First-principles data

| compound | space group | case | method | remark | result | measured |
|---|---|---|---|---|---|---|
| KTlH2Cl4 | I422, No. 97 | - | PBEsol | - | directionally averaged hole effective mass (harmonic mean) 0.658 m_0; Hill shear modulus 7.98 GPa; Young's modulus (Voigt–Reuss–Hill average) 20.81 GPa; c11 30.93 GPa; c12 17.37 GPa | - |
| CaMgPH | P4/nmm | - | LDA (VWN) | - | theoretical direct band gap 1.446 eV | - |
| α-PbO2-type SnO2 | Pbcn, No. 60 | - | LDA | - | ⟨ε_∞⟩ 4.517; directionally averaged long-wavelength refractive index 2.125 | SnO2 (P42/mnm): refractive index 2.1; SnO2 (rutile, P42/mnm): electronic permittivity 3.9 |
| ZrAuGe2 | P4/nmm, No. 129 | - | PBEsol | - | lowest zone-centre optic mode frequency (negative when imaginary) 32.43 cm^-1; basal-plane resistivity due to electron-phonon scattering at 300 K 30.26 μΩ cm; phonon contribution to the c-axis resistivity at 300 K 43.17 μΩ cm; electron-phonon coupling parameter 0.544; conduction-electron mean free path at 300 K 5.036 nm | - |
| CaFe2SiP | I4mm, No. 107 | - | PBEsol | - | atomic volume 14 A^3/atom | - |
| Mg3MnO4 | Pm-3m, No. 221 | - | r2SCAN | - | density 4.090 g/cm^3; average distance from each atom to its closest neighbor 2.135 Å; a-axis lattice constant 4.271 Å; Mn-site bond length averaged over the 6 nearest neighbours 2.135 Å | - |
| Mn5Si | Cmmm | - | PET-OMat-S (machine-learned potential) | - | atomic volume 11 A^3/atom | - |
| LaScCo4Ni2C2 | I4/mmm, No. 139 | - | r2SCAN | - | atomic volume 12 A^3/atom | - |
| BaLi2AgZn | I4mm | - | PBEsol | - | atomic volume 24 A^3/atom | - |
| Ta2NbSi2 | P4/mbm | - | PET-OMAD-S (machine-learned potential) | - | incompressibility 193 GPa | - |
| Ba2ZrSnO6 | Fm-3m, No. 225 | - | PBEsol | doubtful: two programs disagree under PBEsol | lowest zone-centre optic mode frequency (negative when imaginary) 34.88 cm^-1 | - |
| LaCo3Pd2 | Cmmm, No. 65 | uniaxially strained by -2% along [010] | r2SCAN | - | lowest zone-centre optic mode frequency (negative when imaginary) 72.91 cm^-1 | - |
| SrSi2 | R-3m | - | PBEsol | doubtful | intraband plasma frequency ω_p (E ∥ c) 2.386 eV | - |
| Ba2La2NaAgS6 | Amm2, No. 38 | - | HSE06 | doubtful: the cell and its end members may not have kept one structure | alloy formation enthalpy from the Cmcm parent compounds BaLaAgS3 and BaLaNaS3 -0.356 meV per atom | - |
| Mg3BeS2Se2 | R3m, No. 160 | - | PET-MAD-S 1.6 (machine-learned potential) | - | atomic volume 22 A^3/atom | - |
| Na2Al2Se3S | P1 | - | HSE06 | - | mean S–neighbor distance (2 nearest neighbors) 2.260 Å | - |